{"compound": "gas-phase ion-pair formation e⁻ + AlCl2(hmds) → AlCl(hmds)⁺ (rearranged) + Cl⁻ + e⁻", "system": "hmds: bis(trimethylsilyl)amido", "method": "ωB97M-V//ωB97X-D3(BJ)", "remark": "not checked against measurements", "minimum energy thermochemically required for the reaction at 0 K [eV]": 7.46}
{"compound": "gas-phase dissociative electron attachment e⁻ + Ti(CH2tBu)Cl3 → Ti(CH2tBu)Cl2 + Cl⁻", "method": "ωB97M-V//ωB97X-D3(BJ)", "remark": "not checked against measurements", "minimum energy thermochemically required for the reaction at 0 K [eV]": 0.47}
{"compound": "the gas-phase ion-pair formation e⁻ + W(CO)5(SMe2) → W(CO)5⁻ + Me2S⁺ + e⁻", "method": "B2GP-PLYP-D3(BJ)//ωB97X-D3(BJ)", "remark": "not checked against measurements", "minimum energy thermochemically required for the reaction at 0 K [eV]": 8.19}
{"compound": "gas-phase dissociative electron attachment e⁻ + BH(tBu)2 → BH(tBu)⁻ + tBu", "method": "CCSD(T)//ωB97X-D3(BJ)", "remark": "not checked against measurements; a ground state's spin is unsure", "minimum energy thermochemically required for the reaction at 0 K [eV]": 3.70}